DFT results

r2SCAN predicts that interstitial Mg in 4H-SiC (space group P63mc) has a shortest Mg–C bond length, q = +2 of 2.03 Å.

DD-RSH-CAM predicts that a Mg interstitial (Mgᵢ) in cubic diamond (carbon) (remark: this charge state isn't settled) has a shortest Mg–C bond length, q = -1 of 1.82 Å and a shortest Mg–C bond length, q = -2 of 1.81 Å.